First-principles data

Tl2(IO3)3 (space group P-1), N on O's site, site 2i at 0.47 0.62 0.81; r2SCAN with HSE06 band edges (remark: further charges may be stable); (3+/2+) level relative to the valence band maximum 0.46 eV; (3+/2+) level's depth below the conduction band minimum 2.50 eV; (2+/1−) level relative to the valence band maximum 1.63 eV; (2+/1−) level's depth below the conduction band minimum 1.33 eV
orthorhombic In2Ra2O5 (space group Ima2), missing In atom (v_In), site 4b at 0.25 0.56 0.02; r2SCAN with HSE06 band edges (remark: further charges may be stable); (1−/3−) level relative to the valence band maximum 1.53 eV; (1−/3−) level's depth below the conduction band minimum 0.36 eV
monoclinic GaLaTe2 (space group P2_1/m), missing Ga atom (v_Ga); r2SCAN+rVV10 with HSE06 band edges; (0/1−) level relative to the valence band maximum 0.01 eV; (0/1−) level's depth below the conduction band minimum 1.52 eV
trigonal Tb2SiCl2 (space group P-3m1), substitutional Zr on the Tb site (Zr_Tb); HSE06 (remark: 4f levels left out); (1+/0) level relative to the valence band maximum 0.19 eV; (1+/0) level's depth below the conduction band minimum 0.00 eV
Ba2Si5N8 (space group Pmn21), P on Si's site, site 2a at 0 0.95 0.69; r2SCAN with HSE06 band edges; (1+/0) level relative to the valence band maximum 3.94 eV; (1+/0) level's depth below the conduction band minimum 0.19 eV
zinc-blende GaAs (space group F-43m), B on As's site; r2SCAN with HSE06 band edges (remark: further charges may be stable); (0/1−) level relative to the valence band maximum 0.03 eV; (0/1−) level's depth below the conduction band minimum 1.32 eV; (1−/2−) level relative to the valence band maximum 0.12 eV; (1−/2−) level's depth below the conduction band minimum 1.23 eV [lab value: GaAs (F-43m): defect level above the valence band = 78 meV, or 0.078 eV (for B, acceptor, B on As site, 0/- transition), defect level above the valence band = 78 meV (for B, double acceptor, first level, B on As site)]
trigonal CdMgSe2 (space group P3m1), substitutional vanadium on the Mg site; r2SCAN+rVV10 with HSE06 band edges; (1+/0) level relative to the valence band maximum 1.47 eV; (1+/0) level's depth below the conduction band minimum 0.90 eV
fluorite calcium difluoride, La–Y complex (La_Ca–Y_Ca); PBE0; (2+/1+) level relative to the valence band maximum 8.35 eV
α-aluminum(III) oxide, Zn–Cu complex (Zn_Al–Cu_i); PBE0 (remark: Zn_Al–Cu_i can rearrange into a lower defect); (1+/0) level relative to the valence band maximum 3.54 eV
cubic Y2O3 (space group Ia-3), B on O's site; r2SCAN with HSE06 band edges (remark: further charges may be stable); (1−/2−) level relative to the valence band maximum 5.21 eV; (1−/2−) level's depth below the conduction band minimum 0.45 eV; (2−/3−) level relative to the valence band maximum 5.38 eV; (2−/3−) level's depth below the conduction band minimum 0.28 eV
orthorhombic Sn2Al2Ca2O9 (space group Pbcn), Al-on-Sn antisite (Al_Sn); DD-RSH-CAM; (2+/1+) level relative to the valence band maximum 1.60 eV; (2+/1+) level's depth below the conduction band minimum 5.05 eV; (1+/0) level relative to the valence band maximum 2.68 eV; (1+/0) level's depth below the conduction band minimum 3.98 eV; (0/1−) level relative to the valence band maximum 2.69 eV; (0/1−) level's depth below the conduction band minimum 3.96 eV
tetragonal AgCsO (space group I4/mmm), missing Cs atom (v_Cs); r2SCAN+rVV10 with HSE06 band edges (remark: further charges may be stable); (0/1−) level relative to the valence band maximum 0.63 eV; (0/1−) level's depth below the conduction band minimum 2.11 eV
hexagonal diamond elemental silicon (space group P6_3/mmc), H at an interstitial site (H_i); HSE06; (1+/1−) level relative to the valence band maximum 0.49 eV; (1+/1−) level's depth below the conduction band minimum 0.49 eV
sulvanite-type Cu<sub>3</sub>Se<sub>4</sub>V, Tb incorporated on the Cu sublattice; r2SCAN with HSE06 band edges (remark: 4f levels left out); (2+/1+) level relative to the valence band maximum 0.38 eV; (2+/1+) level's depth below the conduction band minimum 1.35 eV; (1+/0) level relative to the valence band maximum 0.89 eV; (1+/0) level's depth below the conduction band minimum 0.84 eV; (0/1−) level relative to the valence band maximum 1.40 eV; (0/1−) level's depth below the conduction band minimum 0.33 eV
wurtzite GaN (space group P63mc), F on N's site next to O on N's site; r2SCAN; (3+/1+) level relative to the valence band maximum 1.45 eV
4H-carborundum (space group P6_3mc), B–O complex (B_Si–O_i); HSE06 (remark: B_Si–O_i(+1) can rearrange into a lower defect; B_Si–O_i can rearrange into a lower defect); (1+/0) level relative to the valence band maximum 0.78 eV; (1+/0) level's depth below the conduction band minimum 2.36 eV
monoclinic indium pyrosilicate (In2Si2O7) (space group C2/m), missing In atom (v_In); HSE06; (2−/3−) level relative to the valence band maximum 2.38 eV; (2−/3−) level's depth below the conduction band minimum 2.34 eV
orthorhombic ZnAgPS4 (space group Pna2_1), S-on-Zn antisite (S_Zn); HSE06; (1+/0) level relative to the valence band maximum 0.21 eV; (1+/0) level's depth below the conduction band minimum 3.19 eV; (0/1−) level relative to the valence band maximum 1.77 eV; (0/1−) level's depth below the conduction band minimum 1.62 eV; (1−/2−) level relative to the valence band maximum 2.03 eV; (1−/2−) level's depth below the conduction band minimum 1.36 eV
CaGe4O9 (space group C2), Ca vacancy; r2SCAN with HSE06 band edges; (2+/1+) level relative to the valence band maximum 0.92 eV; (2+/1+) level's depth below the conduction band minimum 4.25 eV; (1−/2−) level relative to the valence band maximum 1.98 eV; (1−/2−) level's depth below the conduction band minimum 3.19 eV
zinc-blende SiGe (space group F-43m), Sb–vacancy complex (Sb_Si–v_Ge), an ordered alloy; r2SCAN (remark: Sb_Si–v_Ge(+1) can rearrange into a lower defect; Sb_Si–v_Ge(0) can rearrange into a lower defect; Sb_Si–v_Ge can rearrange into a lower defect; at or just beyond a band edge in HSE06); (1+/0) level relative to the valence band maximum -0.06 eV
hexagonal Rb2Se2 (space group P-62m), substitutional P on the Se site (P_Se), site 2e at 0 0 0.3; HSE06; (1+/0) level relative to the valence band maximum 0.49 eV; (1+/0) level's depth below the conduction band minimum 1.38 eV; (0/1−) level relative to the valence band maximum 1.63 eV; (0/1−) level's depth below the conduction band minimum 0.24 eV
C16H12N2O8 (space group P-1), Cl on O's site, site 2i at 0.31 0.17 0.72; r2SCAN+rVV10 with HSE06 band edges; (1+/0) level relative to the valence band maximum 1.02 eV; (1+/0) level's depth below the conduction band minimum 2.22 eV; (0/1−) level relative to the valence band maximum 3.10 eV; (0/1−) level's depth below the conduction band minimum 0.14 eV
baddeleyite (zirconium(IV) oxide), Ge–vacancy complex (Ge_Zr–v_Zr); r2SCAN (remark: the host may rearrange around Ge_Zr–v_Zr(-2); Ge_Zr–v_Zr(-4) may not be converged); (2−/4−) level relative to the valence band maximum 1.41 eV
tetragonal Zn2CdMgTe4 (space group I-42m), missing Mg atom (v_Mg); DD-RSH-CAM (remark: further charges may be stable); (1−/2−) level relative to the valence band maximum 0.95 eV; (1−/2−) level's depth below the conduction band minimum 1.78 eV
hexagonal WZnN2 (space group P6_3/mmc), N-on-W antisite (N_W); r2SCAN with HSE06 band edges; (0/1−) level relative to the valence band maximum 0.01 eV; (0/1−) level's depth below the conduction band minimum 0.95 eV; (1−/2−) level relative to the valence band maximum 0.10 eV; (1−/2−) level's depth below the conduction band minimum 0.86 eV; (2−/3−) level relative to the valence band maximum 0.45 eV; (2−/3−) level's depth below the conduction band minimum 0.51 eV
germanium (Ge), C–N complex (C_Ge–N_Ge); r2SCAN; (0/1−) level relative to the valence band maximum 0.20 eV; (1−/2−) level relative to the valence band maximum 0.28 eV; (2−/3−) level relative to the valence band maximum 0.43 eV
triclinic In4Bi3S10 (space group P-1), missing In atom (v_In), site 2i at 0.13 0.88 0.06; r2SCAN with HSE06 band edges (remark: further charges may be stable); (3+/1+) level relative to the valence band maximum 0.41 eV; (3+/1+) level's depth below the conduction band minimum 1.17 eV; (1+/1−) level relative to the valence band maximum 0.53 eV; (1+/1−) level's depth below the conduction band minimum 1.05 eV
CsTmS2 (space group R-3m), interstitial Cs; r2SCAN+rVV10 with HSE06 band edges (remark: 4f levels left out); (1+/0) level relative to the valence band maximum 2.95 eV; (1+/0) level's depth below the conduction band minimum 0.05 eV
monoclinic hafnium(IV) oxide, Al–Mg complex (Al_Hf–Mg_Hf); HSE06 (remark: the host may rearrange around Al_Hf–Mg_Hf(-1)); (1−/3−) level relative to the valence band maximum 1.96 eV; (1−/3−) level's depth below the conduction band minimum 3.72 eV
orthorhombic AuLaBaSeS2 (space group Cmcm), substitutional Y on the Ba site (Y_Ba); r2SCAN+rVV10 with HSE06 band edges (remark: further charges may be stable); (1+/1−) level relative to the valence band maximum 1.76 eV; (1+/1−) level's depth below the conduction band minimum 0.68 eV
Ga2GeSe (space group I-42d), Fe on Ga's site; HSE06; (0/1−) level relative to the valence band maximum 0.61 eV; (0/1−) level's depth below the conduction band minimum 0.59 eV
LaAlO3 (space group Cmcm), La vacancy, site 4a at 0 0 0; r2SCAN with HSE06 band edges; (2−/3−) level relative to the valence band maximum 2.40 eV; (2−/3−) level's depth below the conduction band minimum 3.68 eV